r2SCAN run on TiSb (#194), antimony-121 Mössbauer spectra finished: site-averaged isomer shift δ_IS (rel. to InSb) = 1.31 mm/s
r2SCAN shifted to the HSE06 gap run on LiSrAs (Pnma) finished: theoretical absorption edge offset above E_g = 0.46 eV, direct absorption onset at α = 10 μm⁻¹ = 2.73 eV, absorption coefficient at 589 nm from direct transitions = 0.48 per μm, photovoltaic efficiency limit of a 0.5 μm film from direct optical transitions = 16.3 %
r2SCAN run on AuFe4Zr (#216) finished: magnetisation μ_0M = 1.26 T, spin polarization at the Fermi level = 7 %
r2SCAN+rVV10 shifted to the HSE06 gap run on BaCmCl5 (#15) finished: n (λ = 589 nm, E at 42° to c) = 1.86, index of refraction at 589 nm along a principal axis tilted 45° from a = 1.89, n_b(589 nm) = 1.90
r2SCAN run on CuZr2As (#11) finished: real part of the dielectric function at 633 nm = 7.2, imaginary dielectric function ε_2(633 nm) = 13
r2SCAN run on Zn6IrRu (#25) (remark: elastically unstable) finished: volumetric mass density = 10.5 g/cm³
r2SCAN run on GaZn3Ti12 (#123) finished: number of 3d electrons per titanium atom in filled states = 3.0, occupied Ti 3d band center relative to the Fermi level = -1.18 eV, number of 3d electrons per zinc atom in filled states = 9.9, occupied Zn 3d band center relative to the Fermi level = -6.98 eV, number of 4s electrons per gallium atom in filled states = 1.2, occupied Ga 4s band center relative to the Fermi level = -7.00 eV
r2SCAN+U run on UCs2I5Br (#8) finished: volumetric mass density = 4.72 g/cm³